First-principles data

Mg2Ti3O8 [P6_3mc]
functional: GGA-PBE
calculated direct band gap: 2.874 eV

LuAlNb2O8 [Cm]
functional: MACE-MPA-0 (machine-learned potential)
ΔHf: -3.06 eV per atom